First-principles data

r²SCAN predicts that F interstitial in amorphous In-Ga-Zn-O (In:Ga:Zn = 5:1:6) (charge -1, as a fluoride ion, with F bonded to Zn at 2.02 Å, In at 2.05 Å) (remark: a learned potential made the glass) has an ω_max of the defect (harmonic, host fixed) of 459 1/cm and a Bader effective charge of that F of -0.78 e. r²SCAN gives Nb_Zr–F_i in monoclinic zirconia (charge 0) (remark: such values missed their lab check, which had only other elements) a Zr 3d initial-state CLS (binding-energy scale, perfect-crystal reference) of one atom at a distance of 2.0 Å from the defect centre of 0.05 eV, a Zr 3d initial-state CLS (binding-energy scale, perfect-crystal reference) of one atom at a distance of 3.9 Å from the defect centre of 0.11 eV and a Zr 3d initial-state CLS (binding-energy scale, perfect-crystal reference) of one atom at a distance of 4.6 Å from the defect centre of 0.21 eV. r2SCAN+rVV10 predicts that SiHMe3 adsorbed on bare θ-TaN(0001), ending in Ta (coverage 1.12 per nm², reacted: split into SiC3H9 (on Ta) and H (on Ta), 1 Si-H bond opened) (remark: this method missed its lab check; the surface is metastable, as it has a lower form; other products may be lower) has a reactive chemisorption energy, gas-phase reference (negative = exothermic) of -3.37 eV. transition-state theory on rev-vdW-DF2//r2SCAN+rVV10 predicts that the reaction SnH4(g) → SnH3* + H* (dissociative adsorption; SnH3 goes to the Sn atom and H to the Ge atom) at the two atoms of one dimer (bare Ge and bare Sn) on clean Ge(001)-(2×1) surface (2.56 nm² cell) (remark: r2SCAN+rVV10 missed its lab check on barriers; one fragment hasn't reached its own site) has a log rate (base 10, s⁻¹ per free site) with the gas at 1 Torr as the initial state, at 300 °C of 4.0, a log rate (base 10, s⁻¹ per free site) with the gas at 1 Torr as the initial state, at 400 °C of 3.8, a log rate (base 10, s⁻¹ per free site) with the gas at 1 Torr as the initial state, at 500 °C of 3.7, a log10 k (s⁻¹) for barrier crossing from the adsorbed state, 300 °C of 10.4, a log10 k (s⁻¹) for barrier crossing from the adsorbed state, 400 °C of 10.6 and a log10 k (s⁻¹) for barrier crossing from the adsorbed state, 500 °C of 10.8. HSE gives the Mn_i defect in zirconium silicate (I4_1/amd) (remark: a lower state may be missing; less sure for a partly filled d or f shell; the host's gap may be too narrow; this method missed its lab check) a (3+/4+) level relative to the valence band maximum of 0.73 eV, a (3+/4+) level's depth below the conduction band minimum of 5.73 eV, a (2+/3+) level relative to the valence band maximum of 1.90 eV, a (2+/3+) level's depth below the conduction band minimum of 4.56 eV, a (+/2+) level relative to the valence band maximum of 4.18 eV and a (+/2+) level's depth below the conduction band minimum of 2.27 eV. r2SCAN on r2SCAN+rVV10 geometries gives a Fe atom (in FeHS; bonded to S, and to 2 O of the surface) of the adsorbed product of the step O-Fe(C5H5)* + H2S → O-Fe(SH)* + CpH (earlier: FeCp2 binds at O-H and loses Cp as CpH) on (101) face of alpha-cristobalite SiO2 carrying 4.9 hydroxyls per square nanometre as single silanols (coverage 0.61 per nm²) (remark: the product may have lower forms; less sure, as electrons probably drifted into a level that the hole pulls down) a net Bader charge of the core-ionized iron atom, core-hole charge included of 1.35 e, a spin moment on the iron atom in the core-hole final state of 2.72 μ_B and an adsorbate Bader electron gain in the core-hole state (overstates charge transfer) of 0.41. r2SCAN-D4/SMD//B3LYP-D4 predicts that oxidation by aqueous peracetic acid (PAA) of the Si-H bond in silicon modeled as a SiH2(SiH3)-H cluster (3 further explicit waters, etchant at 1 mol/L, one-step oxidation) (remark: this method missed its lab check) has a ΔG of the reactant complex vs. separated reactants (25 °C) of 25.3 kJ mol⁻¹, a ΔG_TS relative to separated reactants, Si-O formation, H-O formation, Si-H scission, O-O scission and H transfer, 25 °C of 94.4 kJ mol⁻¹ and a ΔG of the product complex vs. separated reactants (25 °C) of -385.8 kJ mol⁻¹. r²SCAN gives AlN (F-43m) (in tension along [110], other stresses relaxed) a lowest vibrational frequency of a small supercell strained 17.5% in tension (rigid translations removed, imaginary shown as negative) of 6.30 THz. TASK predicts that an O vacancy with added H near the HfO2/GaN(0001) interface (0.8 Å into the amorphous HfO2 from interface 1, the Ga face, (0001), of GaN against HfO2) (remark: one site in one model; a metastable level in HSE06; the passivant doesn't stay bonded at the defect; includes a wider rearrangement of the stack; the same calculation in HSE06 missed its lab check) has an energy of the +3/+2 transition level relative to the valence-band edge of GaN of 1.63 eV. r²SCAN gives an O vacancy near the interface of amorphous Al2O3 on ZnO(11-20) (3.1 Å into the amorphous Al2O3 from interface 1, at a site bonded to 4 Al) (remark: one site in one model; shallow levels aren't counted; a lower structure may be missing) a stable charge state for E_F from E_V to E_C in ZnO of 2 e. r2SCAN on HSE06 geometries predicts that Sc_Hf–Y_Zr in HZO (Pc) (polar orthorhombic phase, Hf and Zr in alternate (001) planes, charge -1, spin 1/2, about C1 symmetry, nucleus: Sc with 7 O at 2.11 to 2.33 Å, part of the defect, 2.12 Å from the atom with the most spin) (remark: this charge is never the stable one) has a spin density integrated over the atom's Voronoi cell of -0.012 electrons. GGA-PBEsol gives a freestanding (100) thin film (t = 0.52 nm) of nickel (Fm-3m) (3 atomic layers) (remark: this method missed its lab check on elements' work functions) a WF of 5.01 eV. r²SCAN predicts that an O atom (bonded to 3 In and 1 Zn; 3.67 Å from the defect) at an O vacancy holding one H (charge -1; as H on metal; the missing O was bonded to 3 In; nearest metals In at 1.7 Å, In at 2.0 Å, In at 2.3 Å, In at 2.9 Å and Zn at 3.4 Å) in amorphous InZnO_x (In/Zn = 5/1) (remark: such values missed their lab check; a learned potential made the glass; the structure isn't a minimum in HSE06; it may ionize in a larger cell; metals trap two of the electrons, and in HSE06 such forms are almost never as stable as charge +1; the sign means little, as η is near 1) has a C_Q(¹⁷O) of -2.07 MHz and a quadrupolar asymmetry of 0.92. HISS gives an oxygen vacancy with H added, close to the interface between Al2O3 and As-terminated In0.5Ga0.5As(001) (1.8 Å into the amorphous Al2O3 from interface 1, the upper As-terminated (001) face of In0.5Ga0.5As against Al2O3) (remark: one site in one model; one charge is only metastable; the glass itself may hold the carrier; the same calculation in HSE06 missed its lab check) an energy of the +1/0 transition level relative to the valence-band edge of In0.5Ga0.5As of 0.85 eV. r2SCAN on HSE06 geometries predicts that Al_Si–F_C in 4H-silicon carbide (P6_3mc) (4H polytype, charge +1, spin 1/2, on the hexagonal site of Si and the quasi-cubic site of C, about Cs symmetry, nucleus: Si with 4 C at 1.84 to 1.90 Å, 3.15 Å from the atom with the most spin) (remark: this charge is never the stable one; the isotropic part lacks core polarization) has an isotropic hyperfine interaction with the ²⁹Si nucleus of -92.3 MHz and an axial component b of the ²⁹Si hyperfine tensor (A∥ = a + 2b) of -1.63 MHz. rev-vdW-DF2 predicts that an ordered monolayer of the phosphonic acid C12H27O3P (R-PO(OH)2 → RPO3* + H2, R = dodecyl) on bare Ir(111) surface (5.24 molecules per nm², 1 per cell) (remark: this kind of calculation missed its lab check; such tilts were far too large) has an off-normal tilt of the molecular chains of 27 °.